DFT results

Q: What does transition-state theory on r2SCAN+rVV10 give for bis(acetylacetonato)dicarbonylruthenium adsorbed on a full inhibitor layer of bis(dimethylamino)dimethylsilane (bound by SiMe2(NMe2)2 + H* → SiC4H12N* + C2H7N; 2.1 per nm²) on amorphous SiO<sub>2</sub> with 4.1 OH per 100 Å² of surface (1.45 nm² cell) (remark: not checked against measurements; one patch of a glass that a learned potential made; the slab has a lower form; with estimated vibrations)?
A: The Arrhenius activation energy for molecular desorption (250 °C) is 0.69 eV, the log10 A (s⁻¹), molecular desorption, 250 °C is 18.7, the lg(k<sub>des</sub>/s⁻¹), molecular desorption, T = 150 °C is 10.5, the lg(k<sub>des</sub>/s⁻¹), molecular desorption, T = 250 °C is 12.1 and the lg(k<sub>des</sub>/s⁻¹), molecular desorption, T = 350 °C is 13.1.

Task: estimate the scalar-relativistic LDA result for an isolated neutral Ru–Sn atom pair (lowest electronic state found, head-on collision, by centre-of-mass energy) (remark: not checked against measurements).
Answer: internuclear separation at closest approach for E = 1 eV 1.849 Å, internuclear separation at closest approach for E = 3 eV 1.790 Å, internuclear separation at closest approach for E = 10 eV 1.655 Å, internuclear separation at closest approach for E = 30 eV 1.460 Å, internuclear separation at closest approach for E = 100 eV 1.200 Å and internuclear separation at closest approach for E = 300 eV 0.948 Å

Q: What does LAK on r2SCAN geometries give for an O atom (bonded to 2 Ga and 1 Zn; 3.59 Å from the defect) at an O vacancy (charge 0; the missing O was bonded to 1 In, 2 Ga and 1 Zn; nearest metals Zn at 1.7 Å, Ga at 1.8 Å, Ga at 1.9 Å, In at 2.5 Å and Zn at 3.7 Å) in low-density a-InGaZnO<sub>4</sub> (ρ = 5.24 g/cm³) (remark: such values missed their lab check; a learned potential made the glass)?
A: The ¹⁷O quadrupolar coupling constant C_Q is 3.38 MHz.

Q: What does PBE0-D3(BJ)//ωB97X-D3(BJ) give for the gas-phase dissociative ionization e⁻ + SiH2(OH)2 → SiH(OH)2⁺ + H + 2 e⁻ (remark: not checked against measurements)?
A: The E<sub>th</sub> (thermochemical, 0 K) is 10.75 eV.

Q: What does HSE06 hybrid DFT give for Mg on Si's site in diamond cubic Si (space group Fd-3m) (charge 0, spin 1, about C3v symmetry, nucleus: Mg with 4 Si at 2.49 to 2.61 Å, part of the defect, 2.58 Å from the atom with the most spin) (remark: the isotropic part lacks core polarization)?
A: The ²⁵Mg Fermi contact term a<sub>iso</sub> is 4.74 MHz and the ²⁵Mg axial hyperfine parameter b (A∥ = a + 2b) is 1.67 MHz.

Q: What does GGA-PBEsol give for the band of the O-H stretch of OH bonded to Ge (4 modes per cell) at the reacting site before the step O-H* + HfCl4 → O-HfCl3* + HCl on fully passivated Ge(100)-2×1 with one OH on each dimer atom along one side of the row and one H on each along the other (1.3 nm² cell)?
A: The average bond length for the stretching mode is 0.976 Å.

Q: What does PBEsol on HSE06 geometries give for a C–vacancy defect pair (C<sub>Si</sub>–V<sub>N</sub>) in beta-Si<sub>3</sub>N<sub>4</sub> (charge 0, spin 1/2, on the N site with 3 Si at a mean 1.73 Å, about Cs symmetry, nucleus: C with 3 N at 1.45 to 1.46 Å, part of the defect and with the most spin)?
A: The ¹³C isotropic hyperfine parameter a<sub>iso</sub> is 195 MHz, the anisotropic ¹³C HFC A<sub>aniso</sub> (A∥ = A<sub>iso</sub> + 2A_aniso) is 61.1 MHz and the net unpaired spin inside the atomic Voronoi polyhedron is 0.549 electrons.

Q: What does harmonic transition-state theory on r2SCAN+rVV10//rev-vdW-DF2 give for the splitting of surface-bound C<sub>2</sub>H<sub>2</sub> into 2 surface-bound CH fragments on rhodium(111) with a pre-existing oxygen coverage of 11.9 atoms per nm² (1.01 nm² cell) (remark: the same calculation in rev-vdW-DF2 missed its lab check on clean surfaces' barriers; the layer rearranges into a higher form than its reference, and a lower one may exist; any barrier to entering the layer is left out; the slab's lower magnetic state isn't used)?
A: The common logarithm of the reaction probability per surface collision from the gas phase at 300 °C, layer blocking not included is -0.1.

Q: What does harmonic transition-state theory on rev-vdW-DF2 give for the reaction CH3CHCH* → CH3CCH* + H* on Mo(110) (remark: this method missed its lab check on barriers; no saddle, as the path falls straight to the products)?
A: The log10 of the reverse rate coefficient in s⁻¹ per surface site at 300 °C, for unit coverages of the reacting species is 2.3.

Q: What does r2SCAN ΔSCF on r2SCAN+rVV10 geometries give for an N atom (bonded to 2 C and Si, and to Hf of the surface) of intact adsorbed SiMe3(NMe2) on hydroxyl-covered monoclinic HfO<sub>2</sub>(-111) with OH densities of 2.3 nm⁻² (terminal) and 2.3 nm⁻² (bridging) (coverage 0.76 per nm²) (remark: its lab check passed, but had no case like this)?
A: The N 1s core-level binding energy (CLBE, from the surface's pre-adsorption vacuum level, aligned to one measured peak) is 404.13 eV.

Task: estimate the optB88-vdW//rev-vdW-DF2 result for the elementary step SiClF<sub>2</sub>* + * → SiF<sub>2</sub>* + Cl* on NbSi<sub>2</sub>(10-12) with Si termination (remark: the same calculation in rev-vdW-DF2 missed its lab check).
Answer: E<sub>a</sub> from the adsorbed reactant 0.18 eV

Q: What does HSE06 on r2SCAN geometries give for a Zn atom (bonded to 5 O; 3.64 Å from the defect) at interstitial H (charge -1; as H on metal; nearest metals Ga at 1.7 Å, Ga at 1.8 Å, In at 2.7 Å, Zn at 3.0 Å and Ga at 3.3 Å) in amorphous indium gallium zinc oxide with an atomic ratio of In:Ga:Zn = 2:1:2 (remark: such values missed their lab check; a learned potential made the glass; usually not the lowest form at this charge)?
A: The ⁶⁷Zn NMR quadrupolar coupling parameter C_Q is -16.4 MHz.

Q: What does ωB97M-V//ωB97X-D3(BJ) give for gaseous B2H6 (name: diborane)?
A: The H 1s character of the vertically ionized orbital is 56 %, the B 2p character of the vertically ionized orbital is 40 % and the rms radius of the hole orbital for vertical ionization is 1.8 Å.

Task: estimate the HSE06 on r2SCAN geometries result for an In atom (with a share of the trapped electrons; neighbours O at 2.10, 2.17, 2.20, 2.22 and 2.28 Å; nearest metal In at 2.94 Å; 3.91 Å from the defect) at interstitial H (charge -1; as a hydroxyl; nearest metals In at 2.6 Å, Zn at 2.7 Å, In at 2.7 Å, In at 2.7 Å and Zn at 2.8 Å) in amorphous indium zinc oxide with an atomic In:Zn ratio of 2:1 (remark: such values missed their lab check, which had only other elements; a learned potential made the glass; it may ionize in a larger cell; metals trap two of the electrons, and in HSE06 such forms are almost never as stable as charge +1; the sign means little, as η is near 1).
Answer: ¹¹⁵In quadrupolar coupling constant C_Q -158 MHz and quadrupole asymmetry parameter η 0.98

Task: estimate the PBEsol on rescaled r2SCAN geometries result for a substrate-free layer, 0.76 nm thick, parallel to the (111) plane of CoSi (space group No. 198) (12 atomic layers, unlike faces with the top one Co-terminated and cut 0.71 Å above the next Si layer, 300 K, current along [10-1]) (remark: not checked against measurements; functionals differ widely on its moments).
Answer: ballistic Landauer conductance per unit width at μ − E<sub>F</sub> = -0.2 eV 3.02 G₀/nm, ballistic Landauer conductance per unit width at μ − E<sub>F</sub> = -0.1 eV 2.92 G₀/nm, ballistic Landauer conductance per unit width at μ − E<sub>F</sub> = +0.1 eV 2.41 G₀/nm and ballistic Landauer conductance per unit width at μ − E<sub>F</sub> = +0.2 eV 2.32 G₀/nm

Task: estimate the r2SCAN+rVV10 result for the reaction Si-N + H2 → Si-H + H-N of one molecule with one Si-N bond in SiBCN glass (H atomic fraction 8%, model stoichiometry Si<sub>28</sub>B<sub>24</sub>N<sub>54</sub>C<sub>8</sub>H<sub>10</sub>) (lowest found in a search over such bonds) (remark: barely checked against measurements; the glass is a bond-switching model; this glass's gap and easiest reactions may be those of defects; probably about 0.2 eV too low, to judge by coupled cluster on molecules; the molecule may have easier ways to react).
Answer: barrier height ΔE‡ relative to the infinitely separated molecule and glass 0.81 eV